At the r2SCAN level, an O atom (bonded to 3 Ga; to 1 In and 2 Ga without the defect; 2.43 Å from the defect) at interstitial H (charge -1; as a hydroxyl; nearest metals Ga at 2.4 Å, Ga at 2.7 Å, In at 2.8 Å, In at 3.0 Å and Ga at 3.1 Å) in amorphous phase of In-Ga-Zn-O with 1:4:1 cation stoichiometry (remark: not checked against measurements; a learned potential made the glass; metals trap two of the electrons, and in HSE06 such forms are almost never as stable as charge +1; without the cell's charged background, about 0.2 eV higher per unit of positive charge; with the core hole its sign may differ) shows an initial-state O 1s binding energy relative to the average for oxygen in the defect-free film of -0.02 eV and an initial-state contribution to the O 1s binding energy shift, referenced to the same atom with no defect present of -0.56 eV. At the HSE06-D3(BJ)//r²SCAN+rVV10 level, the etch step Cl2(g) → Cl (on its neighbour Ge) + Cl (on the site's own Ge), with the surface's Ge-Ge (the named bond) parted (the first reaction of Cl2 near the Ge-Ge back bond of (*Ge)2GeF2; once the site has reacted with 1 F2) on Ge(111) with every top Ge atom bearing a single F (1.25 nm² cell) (remark: not checked against measurements; an adsorbed atom starts beneath the surface) shows an adsorption energy before reaction (negative if bound) of -0.22 eV and an energy of reaction, separated reactants to product of -1.45 eV. At the optB88-vdW on rev-vdW-DF2 geometries level, an ordered monolayer of the thiol C11H22S (R-SH → RS* + H*, R = undec-10-enyl, H* on a surface anion) on clean monoclinic ZrO2(-111) (2.25 molecules per nm², 1 per cell) (remark: this kind of calculation missed its lab check; such changes were mostly too negative) shows a ΔΦ (vacuum level shift, no band bending) of -0.66 eV. At the LC-ωPBE-D3(BJ)/SMD//B3LYP-D4 level, aqueous-phase Si–N bond scission by F⁻/NH4⁺ in the SiN_x model cluster Si(NH2)F2-N(SiH3)2 (3 further explicit waters, etchant at 1 mol/L, its parts already together, associative path) (remark: this method missed its lab check; the change with temperature is unreliable; probably overstates the barrier, as another protonated group would leave first; counts from a minimum that may not be reached; ωB97M-V's Si-N barriers are far below those from measured etch rates) shows a log₁₀(k_TST/s⁻¹) per bond (80 °C, [preassociated etchant] = 1 M) of 5.8. According to optB88-vdW on rev-vdW-DF2 geometries, an ordered monolayer of the amine C8H19N (R-NH2 → RNH2*, R = octyl) on bare Ni(111) (5.5 molecules per nm², 2 per cell) (remark: this kind of calculation missed its lab check; such changes were mostly too negative; noisy by about 0.05 eV; not every molecule is bonded to the surface) has a work function shift relative to the uncoated surface of -2.18 eV. According to r²SCAN+rVV10, the band of the Ga-O stretch of OH bonded to Ga (3 modes per cell) at the reacting site after the step O-H* + SiMe3(NMe2) → O-SiMe3* + HNMe2 on OH/H-terminated GaAs(110) (one OH on each surface Ga, one H on each surface As) (1.4 nm² cell) (remark: not checked against measurements; the product may have lower forms) has an IR intensity per cell from the dynamic dipole normal to the surface of 35 km/mol. According to rev-vdW-DF2, the reaction SiH4* → SiH3* + H* on Ni/Si-terminated NiSi(111) precovered with 2.6 PF3 per nm² (1.16 nm² cell) has a stretched Si-H bond length in the TS geometry (bond breaking) of 1.65 angstrom, a ν‡ (magnitude of the imaginary frequency, fixed slab) of 247 cm^-1, a net Bader charge of the adsorbate at the transition state of -0.12 e and a ZPE correction to the forward barrier of -0.06 eV. According to HSE06 on r²SCAN geometries, a Ga atom (bonded to 5 O; 2.68 Å from the defect) at interstitial H (charge -1; as a hydroxyl; nearest metals Ga at 2.2 Å, Ga at 2.3 Å, Ga at 2.3 Å, Ga at 2.6 Å and Ga at 2.7 Å) in amorphous In-Ga oxide (In:Ga = 1:5) (remark: such values missed their lab check; a learned potential made the glass; metals trap two of the electrons, and in HSE06 such forms are almost never as stable as charge +1; includes a lasting rearrangement of the glass) has a ⁷¹Ga QCC (C_Q) of -21.2 MHz. According to PBE0-D4//rev-vdW-DF2, solid Lu(diglyme)(hfac)3 (molecular crystal, space group Pna21, 4 formula units per primitive cell, hypothetical packing copied from the Tb analogue) (remark: the same calculation in rev-vdW-DF2 missed its lab check on differences between like compounds) has a sublimation energy at 0 K without ZPE of 120.7 kJ/mol, a sublimation enthalpy at 298 K, estimated as the static lattice energy magnitude minus 2RT of 115.7 kJ/mol and a ΔE_disp (D4 part of the static sublimation energy) of 122.8 kJ/mol. According to RPBE on r²SCAN geometries, K diffusion by exchange with a vacancy in cubic PtAl2 (Fm-3m) (on Al's site, paired with a vacancy of Al) (remark: the same calculation in r2SCAN missed its lab check) has an activation energy of diffusion at a fixed vacancy concentration of 0.00 eV. According to r2SCAN, a B–Si defect pair (B_Al–Si_Al) in AlN (charge -1, C1 symmetry, local vibrational mode: the 4th highest of 4, in a phonon gap) (remark: its lab check passed, but had no case like this) has a harmonic vibrational frequency shift on substituting ¹⁰B for the defect's ¹¹B of 5.1 cm^-1. According to RPBE, the Cu(111)/bcc Ta(110) CSL heterointerface containing Br (one solute atom per 0.78 nm², matched at 14:10 surface cells, rotated by 10.2°, Ta strained by 3.1% and -2.7%) (remark: the same calculation in r2SCAN missed its lab check; an idealized interface, with no sites tried inside the Ta; the conductor would break within itself first) has a solute-induced change in the work of separation per solute atom in the Rice-Wang model, solute on the Cu side after fracture (negative = embrittling) of -2.92 eV. At the rev-vdW-DF2 level, the reaction Hf(NH2)(Cp)* → Hf(NH2)* + (Cp)* on Hf/N-terminated HfN(100) (remark: this method puts whole depositions too far uphill) shows a ΔEr (each adsorbed species calculated separately) of 1.31 eV. According to DD-PBE0 on r²SCAN geometries, an Ti atom dissolved interstitially in amorphous Si4O5N2 (charge 0, mean over cells' lowest sites) (remark: not checked against measurements; a learned potential made the glass) has a solution energy (atomic Ti reference) of -3.67 eV. According to harmonic transition-state theory on rev-vdW-DF2, CCCHO* → CHCC* + O* on Ir(100) (remark: this method missed its lab check on barriers) has a log10 of the forward rate coefficient in s⁻¹ at 200 °C of 4.1, a log10 of the forward rate coefficient in s⁻¹ at 300 °C of 5.6, a log10 of the forward rate coefficient in s⁻¹ at 400 °C of 6.7 and a lg(k_rev/s⁻¹) at 300 °C, site-normalised, unit coverages of 8.3. According to HISS, O_i in a-In-Ga-Zn-O (In:Ga:Zn = 3:1:1) (at a site where it rests at charge 0 as a peroxide ion, with O bonded to In at 2.23 Å, In at 2.26 Å, and O bonded to In at 2.08 Å, Ga at 2.14 Å) (remark: a learned potential made the glass; not checked against measurements, and a related check on crystals missed; a single hole may be bound too weakly; one site in one model; includes a lasting rearrangement of the glass) has an E_CBM - E(0/-1) of 0.17 eV, an E_CBM - E(-1/-2) of 1.47 eV and an E(-1/-2) - E_VBM of 1.83 eV. According to PBE0-D4//rev-vdW-DF2, solid C3H9BF3P (SMILES C[P+](C)(C)[B-](F)(F)F) (molecular crystal, space group P21/m, 2 formula units per primitive cell) (remark: the same calculation in rev-vdW-DF2 missed its lab check on differences between like compounds; melting and decomposition are ignored) has a log₁₀(P_sat/Pa) at 25 °C of 0.2, a log₁₀(P_sat/Pa) at 50 °C of 1.4, a log₁₀(P_sat/Pa) at 100 °C of 3.3, a log₁₀(P_sat/Pa) at 150 °C of 4.7 and an equilibrium sublimation temperature at p = 1 Torr of 340 K. According to rev-vdW-DF2//r²SCAN+rVV10, the reaction O-GaMe2* + glycol → O-GaMe(OCH2CH2OH)* + CH4 (co-reactant's ligand exchange; following O-H* + GaMe3 → O-GaMe2* + CH4; the grafted Ga is bonded to one O and one OH of the surface) on α-cristobalite SiO2(101) surface with 4.9 single silanol groups/nm² (1.63 nm² cell) (remark: r2SCAN+rVV10 missed its lab check on barriers) has a transition-state energy above the adsorbed reactants of 1.27 eV, a ΔE‡ relative to separated reactants of 0.08 eV and a back-reaction barrier from the surface-bound products of 1.05 eV. According to HSE06, a Ge–Mg defect pair (Ge_C–Mg_C) in diamond (C) (charge +1, spin 1/2, about Cs symmetry, nucleus: C with 4 C at 1.49 to 1.54 Å, 2.42 Å from the atom with the most spin) has a ¹³C Fermi contact term a of 6.22 MHz, a dipolar part of the ¹³C hyperfine interaction, (A∥ − A_iso)/2 of 2.55 MHz, a N↑ − N↓ in the atom's Voronoi cell of 0.016 electrons, an integrated s spin density inside the atomic PAW sphere of 0.001 electrons and a spin-up minus spin-down p occupation in the atom's PAW sphere of 0.011 electrons. At the r²SCAN molecular dynamics level, one impact of a neutral 15 eV Ar atom on bare GaN(10-10) (incident along the normal, aimed at a point 0.1 Å from the middle of the widest gap between the top atoms, on a line that passes 1.64 Å from N at the top and 1.73 Å from Ga 0.3 Å below the top, slab at 0 K) (remark: not checked against measurements; one trajectory, not a mean) shows a no. of slab bonds still broken at the end of 0.00. At the optB88-vdW on rev-vdW-DF2 geometries level, an ordered monolayer of the phosphonic acid C11H25O4P (R-PO(OH)2 → RPO3H* + ½ H2, R = 11-hydroxyundecyl) on bare Ta(110) (4.35 molecules per nm², 1 per cell) (remark: this kind of calculation missed its lab check; such changes were mostly too negative; noisy by about 0.05 eV) shows a work function shift relative to the uncoated surface of -2.46 eV. According to r²SCAN on PBEsol geometries, randomly distributed substitutional Zr on Al sites in cubic Zr3Al (Pm-3m) (5.8 per 100 lattice sites, or 23% of the Al sites) has a DOS at EF of 0.91 states/(eV atom). According to transition-state theory on HSE06-D3(BJ)//r²SCAN+rVV10, the reaction SiHCl3(g) → SiHCl2* + Cl* (dissociative adsorption) at the two atoms of one dimer (bare Si and bare Si) on otherwise H-covered 3C-SiC(001)-2×1 (1.52 nm² cell) (remark: r2SCAN+rVV10 missed its lab check on barriers) has a log10 of the reaction rate per free site in s⁻¹ from the gas at 1 Torr and 1100 °C of 3.7, a log10 of the reaction rate per free site in s⁻¹ from the gas at 1 Torr and 1350 °C of 3.4 and a log10 of the reaction rate per free site in s⁻¹ from the gas at 1 Torr and 1600 °C of 3.2. At the PBEsol level, Cl diffusion along the Σ17 (530)[001] symmetric tilt grain boundary in bcc Mo (remark: the same calculation in r2SCAN missed its lab check) shows a vacancy-mediated migration barrier of substitutional Cl on Mo sites along [001], as an Cl–vacancy pair of 1.76 eV, a vacancy-mediated migration barrier of substitutional Cl on Mo sites along [3-50], as an Cl–vacancy pair of 1.84 eV, a diffusion barrier of the Cl interstitial or interstitialcy along [001] of 1.35 eV and a diffusion barrier of the Cl interstitial or interstitialcy along [3-50] of 2.35 eV. According to PW6B95-D3(BJ)//ωB97X-D3(BJ), Cu(Me-amd)(g) + NH2(g) → Cu(CH3NC(CH2)NCH3)(g) + NH3(g) (Me-amd: N,N'-dimethylacetamidinate) (remark: the same calculation in ωB97M-V missed its lab check on activation energies) has an enthalpy of the doublet transition state relative to the separated reactants at 298 K of -17.7 kJ/mol. According to RPBE, P on the Si site at the coincidence interface between tetragonal MoSi2(110) and Ta-terminated TaN(0001) in the WC structure (one solute atom per 0.71 nm², matched at 4:9 surface cells, rotated by 0.1°, TaN strained by 2.8% and 2.5%) (remark: the same calculation in r2SCAN missed its lab check; an idealized interface, with no sites tried inside the TaN; the conductor would break within itself first) has a change in Griffith work of interfacial separation per solute atom (Rice-Wang, negative if embrittling), solute on the TaN fracture surface of -1.53 eV. At the CCSD(T) with a fixed core hole on r²SCAN+rVV10 geometries level, an S atom (bonded to 2 C) of gaseous diethyl sulfide (Et2S) (isolated molecule) shows an EB(S 2p3/2) − EB(S 2p3/2 of S bonded to 2 H in gas-phase H2S) of -1.63 eV. At the DD-PBE0 on HSE06 geometries level, a C–Mg defect pair (C_O–Mg_Hf) in monoclinic HfO2 (P2_1/c) (charge -1, spin 1/2, on the O site with 3 Hf at a mean 2.08 Å, about C1 symmetry, nucleus: O with 4 Hf at 2.15 to 2.22 Å, 2.65 Å from the atom with the most spin) (remark: this charge is never the stable one) shows a ¹⁷O isotropic hyperfine coupling constant of -15.7 MHz, an axial component of the ¹⁷O hyperfine tensor, (A∥ − A_iso)/2 of -5.19 MHz and a N↑ − N↓ in the atom's Voronoi cell of 0.033 electrons. According to PBE0-D3(BJ)/SMD//B3LYP-D4, the F⁻-mediated aqueous cleavage, with NH4⁺, of the Si-Si bond of Si(OH)2-Si on a cage edge, in a ten-atom silicon cluster model capped with H mimicking a (100) face (3 further explicit waters, etchant at 1 mol/L, its parts already together, associative path) (remark: this method missed its lab check; the change with temperature is unreliable) has a log₁₀(k_TST/s⁻¹) per bond (80 °C, [preassociated etchant] = 1 M) of 5.6. According to PBEsol on r²SCAN+rVV10 geometries, a wurtzite AlN(0001) film sandwiched between two Pt(111) electrodes under short-circuit boundary conditions (8 cation planes thick, fcc Pt strained to fit the film, abrupt single-domain model, with 2/3 N added for each outermost cation at its top interface, polarized toward the top interface) (remark: not checked against measurements; an electrode reconstructed) has an out-of-plane electric field in the film (negative when opposite to the polarization) of -1.2 MV/cm. According to rev-vdW-DF2, N2O(a) → NO(a) + N(a) on Ru(0001) precovered with 1.3 hexafluoroacetylacetonato ligands/nm² (1.59 nm² cell, hfac: hexafluoroacetylacetonate) (remark: this method missed its lab check on clean surfaces' barriers) has an ETS − EIS, with the adsorbed reactant as initial state of 0.07 eV, an Ea of the reverse step, with the products adsorbed apart as the reference of 2.39 eV and a transition-state level on the energy profile, with the gas-phase reactant as zero of -1.12 eV. According to PBEsol on HSE06 geometries, interstitial H (charge -1; 2.2 Å into the amorphous SiO2 from the SiO2/Hf0.5Zr0.5O2 interface nearest the channel's lower face; nearest its centre are H at 0.0 Å, Si at 1.4 Å and O at 2.4 Å) in a stack of Hf0.5Zr0.5O2/SiO2/Si(001) (remark: atoms' shifts narrowly missed their lab check; one small model of the interface) has an initial-state O 1s binding energy shift due to the defect, for a single atom 3.5 Å from the defect centre of -0.24 eV, an initial-state Si 2p binding energy shift due to the defect, for a single atom 3.6 Å from the defect centre of -0.64 eV, an initial-state O 1s binding energy shift due to the defect, for a single atom 3.6 Å from the defect centre of -0.14 eV and an initial-state Zr 3d binding energy shift due to the defect, for a single atom 3.7 Å from the defect centre of -0.90 eV.